First-principles data

[LDA] RuCoPbO6 in P312, at 8 GPa (remark: doubtful): average volume per atom = 10.7 Å3/atom
[PBEsol] tetragonal Ba3 Hf2 O7 in I4/mmm, +1.5% biaxial strain in the (100) plane: average volume per atom = 15.9 Å3/atom
[vdW-DF-cx] monoclinic ordered TiS1.5Se0.5 in Pm: average volume per atom = 19.6 Å3/atom
[r²SCAN] rhombohedral potassium hexafluorotantalate (KTaF6) in R-3: average volume per atom = 23.6 Å3/atom